Computed values

| compound | method | remark | result |
|---|---|---|---|
| a single Hf adatom at a close-packed step of Nb(110) | transition-state theory on r2SCAN+rVV10 with PBEsol's prefactor | this method missed its lab check on barriers; the slab's magnetism may be an artefact | rate per path of hopping along the step's foot (25 °C) 4.1e+06 s⁻¹; rate per path of hopping along the step's foot (100 °C) 5.5e+07 s⁻¹; rate per path of hopping along the step's foot (250 °C) 1.1e+09 s⁻¹; rate per path of hopping along the step's foot (400 °C) 5.4e+09 s⁻¹ |
| a single Pt adatom at a close-packed step of Au(100) | transition-state theory on PBEsol with r2SCAN+rVV10's prefactor | the same calculation in r2SCAN+rVV10 missed its lab check on barriers; the adatom is metastable, as it's lower once it enters or rearranges the surface | rate per path of hopping along the step's foot (25 °C) 2.3 s⁻¹; rate per path of hopping along the step's foot (100 °C) 630 s⁻¹; rate per path of hopping along the step's foot (250 °C) 380000 s⁻¹; rate per path of hopping along the step's foot (400 °C) 1.3e+07 s⁻¹ |
| single Ti adatom at a close-packed step on vicinal Ir(100) | transition-state theory on r2SCAN+rVV10 | this method missed its lab check on barriers | rate per path of hopping along the step's foot (25 °C) 0.23 s⁻¹; rate per path of hopping along the step's foot (100 °C) 110 s⁻¹; rate per path of hopping along the step's foot (250 °C) 130000 s⁻¹; rate per path of hopping along the step's foot (400 °C) 6.6e+06 s⁻¹ |
| single In adatom at a triangular-microfacet step edge (B step) on the (0001) face of Zn | transition-state theory on RPBE with r2SCAN+rVV10's prefactor | the same calculation in r2SCAN+rVV10 missed its lab check on barriers; only a scale, as the barrier is under 3 kT | rate per path of hopping along the step's foot (25 °C) 1.4e+11 s⁻¹; rate per path of hopping along the step's foot (100 °C) 2e+11 s⁻¹; rate per path of hopping along the step's foot (250 °C) 3.1e+11 s⁻¹; rate per path of hopping along the step's foot (400 °C) 4e+11 s⁻¹ |
| single Zn adatom at a close-packed step on vicinal Cu(100) | transition-state theory on RPBE with r2SCAN+rVV10's prefactor | the same calculation in r2SCAN+rVV10 missed its lab check on barriers | rate per path of hopping along the step's foot (25 °C) 5.5e+08 s⁻¹; rate per path of hopping along the step's foot (100 °C) 3.2e+09 s⁻¹; rate per path of hopping along the step's foot (250 °C) 2.4e+10 s⁻¹; rate per path of hopping along the step's foot (400 °C) 7.3e+10 s⁻¹ |
| single W adatom at a triangular-microfacet step edge (B step) on the (0001) face of Re | transition-state theory on PBEsol with r2SCAN+rVV10's prefactor | the same calculation in r2SCAN+rVV10 missed its lab check on barriers | rate per path of hopping along the step's foot (25 °C) 40000 s⁻¹; rate per path of hopping along the step's foot (100 °C) 1.4e+06 s⁻¹; rate per path of hopping along the step's foot (250 °C) 8e+07 s⁻¹; rate per path of hopping along the step's foot (400 °C) 7.6e+08 s⁻¹ |
| a single Sb adatom at a close-packed step of Rh(100) | transition-state theory on r2SCAN+rVV10 with PBEsol's prefactor | this method missed its lab check on barriers; the program warned about an electronic state; the slab's magnetism may be an artefact | rate per path of hopping along the step's foot (25 °C) 65 s⁻¹; rate per path of hopping along the step's foot (100 °C) 9200 s⁻¹; rate per path of hopping along the step's foot (250 °C) 2.6e+06 s⁻¹; rate per path of hopping along the step's foot (400 °C) 5.8e+07 s⁻¹ |
| single In adatom at a triangular-microfacet step edge (B step) on the (111) face of Ag | transition-state theory on RPBE with r2SCAN+rVV10's prefactor | the same calculation in r2SCAN+rVV10 missed its lab check on barriers; only a scale, as the barrier is under 3 kT | rate per path of hopping along the step's foot (400 °C) 9.9e+10 s⁻¹ |
| a single Bi adatom at an A step (with a square microfacet) of Pt(111) | transition-state theory on RPBE with PBEsol's prefactor | the same calculation in r2SCAN+rVV10 missed its lab check on barriers | rate per path of hopping along the step's foot (25 °C) 11000 s⁻¹; rate per path of hopping along the step's foot (100 °C) 500000 s⁻¹; rate per path of hopping along the step's foot (250 °C) 3.9e+07 s⁻¹; rate per path of hopping along the step's foot (400 °C) 4.4e+08 s⁻¹ |
| single In adatom at a close-packed step on vicinal Ta(110) | transition-state theory on RPBE with PBEsol's prefactor | the same calculation in r2SCAN+rVV10 missed its lab check on barriers | rate per path of hopping along the step's foot (25 °C) 1.6e+09 s⁻¹; rate per path of hopping along the step's foot (100 °C) 6.4e+09 s⁻¹; rate per path of hopping along the step's foot (250 °C) 3.2e+10 s⁻¹; rate per path of hopping along the step's foot (400 °C) 7.7e+10 s⁻¹ |
| a single Ni adatom at an A step (with a square microfacet) of Pd(111) | transition-state theory on PBEsol | the same calculation in r2SCAN+rVV10 missed its lab check on barriers | rate per path of hopping along the step's foot (25 °C) 270 s⁻¹; rate per path of hopping along the step's foot (100 °C) 32000 s⁻¹; rate per path of hopping along the step's foot (250 °C) 7.2e+06 s⁻¹; rate per path of hopping along the step's foot (400 °C) 1.4e+08 s⁻¹ |
| a single W adatom at an A step (with a square microfacet) of Os(0001) | transition-state theory on r2SCAN+rVV10 | this method missed its lab check on barriers | rate per path of hopping along the step's foot (25 °C) 1.1e-14 s⁻¹; rate per path of hopping along the step's foot (100 °C) 2.3e-09 s⁻¹; rate per path of hopping along the step's foot (250 °C) 0.0027 s⁻¹; rate per path of hopping along the step's foot (400 °C) 6.3 s⁻¹ |
| single Hf adatom at a triangular-microfacet step edge (B step) on the (0001) face of Ru | transition-state theory on r2SCAN+rVV10 with PBEsol's prefactor | this method missed its lab check on barriers; the slab's magnetism may be an artefact | rate per path of hopping along the step's foot (25 °C) 370000 s⁻¹; rate per path of hopping along the step's foot (100 °C) 7.9e+06 s⁻¹; rate per path of hopping along the step's foot (250 °C) 2.6e+08 s⁻¹; rate per path of hopping along the step's foot (400 °C) 1.8e+09 s⁻¹ |
| one Ir adatom at the A step of Hf(0001), the step with a square microfacet | transition-state theory on PBEsol | the same calculation in r2SCAN+rVV10 missed its lab check on barriers | rate per path of hopping along the step's foot (25 °C) 0.038 s⁻¹; rate per path of hopping along the step's foot (100 °C) 23 s⁻¹; rate per path of hopping along the step's foot (250 °C) 34000 s⁻¹; rate per path of hopping along the step's foot (400 °C) 1.9e+06 s⁻¹ |
| single Pt adatom at a triangular-microfacet step edge (B step) on the (0001) face of Co | transition-state theory on r2SCAN+rVV10 with RPBE's prefactor | this method missed its lab check on barriers; the adatom is metastable, as it's lower once it enters or rearranges the surface | rate per path of hopping along the step's foot (25 °C) 67000 s⁻¹; rate per path of hopping along the step's foot (100 °C) 2e+06 s⁻¹; rate per path of hopping along the step's foot (250 °C) 9.4e+07 s⁻¹; rate per path of hopping along the step's foot (400 °C) 8e+08 s⁻¹ |
| one Ir adatom at the A step of Ti(0001), the step with a square microfacet | transition-state theory on RPBE with PBEsol's prefactor | the same calculation in r2SCAN+rVV10 missed its lab check on barriers; the adatom is metastable, as it's lower once it enters or rearranges the surface; the prefactor is assumed, and may be tenfold off | rate per path of hopping along the step's foot (25 °C) 6500 s⁻¹; rate per path of hopping along the step's foot (100 °C) 330000 s⁻¹; rate per path of hopping along the step's foot (250 °C) 3e+07 s⁻¹; rate per path of hopping along the step's foot (400 °C) 3.6e+08 s⁻¹ |